With DFT (PBE), we obtain for Mg substituting for Zn in rock-salt ZnO (space group Fm-3m) (1 in 16) an a-axis length of 4.333 Å, a mean distance between the dopant and its 6 nearest neighbours of 2.141 Å and a lattice volume change on a per-atom basis of -0.365 %. Calculations on PdRuSi₂ (space group P2₁) with DFT (PBEsol) yield an a-axis length of 4.717 Å, a unit cell dimension b of 4.709 Å, a unit cell dimension c of 4.727 Å, a density ρ of 8.343 g/cc, an avg. NN distance r_NN of 2.451 Å and a β (conventional cell) of 91.74 deg. Calculations on ZnCd₂MgO₄ (space group P3m1) with DFT (PBE) yield an a-axis length of 3.440 Å and a unit cell dimension c of 11.38 Å. With DFT (PBEsol), we obtain for MoReO₆ (space group P4mm) an a-axis length of 5.333 Å and a unit cell dimension c of 3.797 Å. Calculations on Zn₂Cd₂S₃Se (space group P3m1) with DFT (PBEsol) yield an a-axis length of 3.970 Å and a unit cell dimension c of 13.24 Å. With PBE+D3(BJ), we obtain for ZrHf₃Se₈ (space group P2/m) an a-axis length of 6.437 Å, a unit cell dimension b of 3.724 Å and a unit cell dimension c of 12.14 Å. Calculations on InSc₂AlN₄ (space group P2/m) with DFT (r2SCAN) yield an a-axis length of 5.487 Å, a unit cell dimension b of 3.169 Å, a unit cell dimension c of 5.382 Å, a density ρ of 5.418 g/cc, an avg. NN distance r_NN of 2.185 Å and an average distance from Al to its 6 nearest neighbors of 2.163 Å. With DFT (PBEsol), we obtain for SnSi₅C₆ (space group P3m1) an a-axis length of 3.160 Å and a unit cell dimension c of 15.58 Å. With DFT (PBE), we obtain for a Cl atom occupying a Se lattice site (ClSe) in BiSbSeTe₂ (space group P1̄) (substituted fraction x = 1/6) an a-axis length of 4.339 Å, a unit cell dimension b of 7.563 Å, a unit cell dimension c of 10.86 Å, a mean distance between the dopant and its 3 nearest neighbours of 2.978 Å and a lattice volume change on a per-atom basis of 0.083 %. With DFT (r2SCAN), we obtain for Na (space group Im-3m) an a-axis length of 4.209 Å, a density ρ of 1.024 g/cc, an avg. NN distance r_NN of 3.645 Å and an average distance from Na to its 8 nearest neighbors of 3.645 Å. As measured, Na (Im-3m) has a = 4.291 Å (bcc, 293 K) and a density of 0.971 g/cm³ (cubic, 298 K). With DFT (r2SCAN), we obtain for a Si atom occupying a P lattice site (SiP) in Al₃NPAs (space group P3m1) (substituted fraction x = 1/4) an a-axis length of 3.650 Å, a unit cell dimension c of 9.209 Å, a mean distance between the dopant and its 4 nearest neighbours of 2.358 Å and a lattice volume change on a per-atom basis of 0.811 %. Calculations on CdAu₂Ca (space group Fm3̄m) with DFT (r2SCAN) yield an a-axis length of 6.966 Å, a density ρ of 10.74 g/cc, an avg. NN distance r_NN of 3.016 Å and a shortest interatomic distance d_min of 3.016 Å.